Calculated properties

* Y2Ni3Cu [P63/mmc], (10-10) surface, 8.8 Å film: HSE06 (remark: doubtful: it includes the strain energy of another functional's geometry) surface energy γ 1.31 J/m2
* rhombohedral potassium azide(11-20) [R-3m], d_slab = 10.3 Å: HSE06 surface energy γ 0.16 J/m2
* tetragonal Cs2IrFCl5(100) [I4mm], d_slab = 14.2 Å: r2SCAN surface energy γ 0.10 J/m2
* In3Al2P3As2 [Imm2], (100) surface, 6.1 Å film: MACE-MPA-0+D3(BJ) (machine-learned potential) surface energy γ 0.82 J/m2
* TaNbW4 [P-3m1], (11-20) surface, 4.5 Å film: optPBE-vdW (remark: doubtful: it includes the strain energy of another functional's geometry) surface energy γ 2.99 J/m2
* monoclinic Pd3Ni7(100) [C2/m], d_slab = 6.4 Å: PET-OMat-S (machine-learned potential) surface energy γ 1.95 J/m2
* tetragonal MnAlSi(001) [P4/nmm], d_slab = 11.4 Å: HSE06 (remark: doubtful: it includes the strain energy of another functional's geometry) surface energy γ 1.28 J/m2
* tetragonal MgCu2GeSe4(100) [I-42m], d_slab = 5.7 Å: PBEsol+D3 (remark: doubtful: it includes the strain energy of another functional's geometry) surface energy γ 0.72 J/m2
* orthorhombic RaMg2S3(010) [Immm], d_slab = 13.0 Å: r2SCAN surface energy γ 0.49 J/m2
* tetragonal Ti4IrCu(110) [P4/mmm], d_slab = 4.2 Å: SevenNet-l3i5 (machine-learned potential) surface energy γ 1.50 J/m2
* Ti5NbRu6 [Immm], (001) surface, 6.5 Å film: PBEsol surface energy γ 2.79 J/m2
* orthorhombic Mg2ZnS2Se(100) [Cmc21], d_slab = 17.9 Å: r2SCAN+D4 surface energy γ 0.72 J/m2
* Hf2Te3 [P21/m], (010) surface, 9.7 Å film: PET-OMAD-S (machine-learned potential) surface energy γ 0.77 J/m2
* LaNi4Ge2 [I4/mcm], (101) surface, 10.5 Å film: MACE-MPA-0 (machine-learned potential) surface energy γ 1.30 J/m2
* trigonal LaCu2InO4(11-20) [P-3m1], d_slab = 9.0 Å: MACE-MPA-0 (machine-learned potential) surface energy γ 0.57 J/m2
* Sr2CuFeO3S [P4/nmm], (100) surface, 9.6 Å film: HSE06 (remark: doubtful: it includes the strain energy of another functional's geometry) surface energy γ 0.87 J/m2
* tetragonal Na2TlPO4(100) [I-42m], d_slab = 14.1 Å: r2SCAN surface energy γ 0.58 J/m2
* orthorhombic HfPtZn(100) [Cmcm], d_slab = 6.5 Å: PBEsol surface energy γ 2.04 J/m2
* tetragonal TiNb2CN2(110) [I4/mmm], d_slab = 4.3 Å: HISS (remark: doubtful: it includes the strain energy of another functional's geometry) surface energy γ 1.57 J/m2
* orthorhombic YScAg4(100) [Cmmm], d_slab = 5.1 Å: MACE-MPA-0 (machine-learned potential) surface energy γ 0.89 J/m2
* monoclinic RuAsTe(001) [P21/c], d_slab = 8.8 Å: optB88-vdW (remark: doubtful: it includes the strain energy of another functional's geometry) surface energy γ 1.21 J/m2
* tetragonal NdRh2Ge2(100) [I4/mmm], d_slab = 4.1 Å: PBEsol (remark: doubtful) surface energy γ 1.61 J/m2
* Heusler MnRu2Ga(110) [Fm-3m], d_slab = 4.2 Å: PET-OMat-S (machine-learned potential) (remark: not the ground state) surface energy γ 2.18 J/m2
* tetragonal SrZnCl4(001) [I41/a], d_slab = 14.3 Å: HSE06 surface energy γ 0.17 J/m2
* tetragonal NbAu4(101) [I4/mmm], d_slab = 5.7 Å: PET-OMAD-S (machine-learned potential) surface energy γ 1.44 J/m2
* triclinic Ba2Sr2Ca3(100) [P-1], d_slab = 7.7 Å: r2SCAN+SOC (remark: doubtful: it includes the strain energy of another functional's geometry) surface energy γ 0.47 J/m2
* tetragonal lanthanum orthovanadate(001) [I41/a], d_slab = 11.9 Å: MACE-MPA-0 (machine-learned potential) surface energy γ 0.69 J/m2
* monoclinic W5Mo4(100) [C2/m], d_slab = 9.4 Å: PET-OMAD-S (machine-learned potential) surface energy γ 4.04 J/m2
* tetragonal BaCaZn(110) [P4/nmm], d_slab = 5.4 Å: BEEF-vdW (remark: doubtful: it includes the strain energy of another functional's geometry) surface energy γ 0.44 J/m2
* tetragonal YCo2Ge2(100) [P4/nmm], d_slab = 6.0 Å: PBEsol surface energy γ 1.69 J/m2
* rhombohedral CoAgCu2(11-20) [R3m], d_slab = 7.8 Å: r2SCAN surface energy γ 1.36 J/m2
* tetragonal NbMoO4(100) [I-4m2], d_slab = 7.9 Å: PET-OMAD-S (machine-learned potential) surface energy γ 1.21 J/m2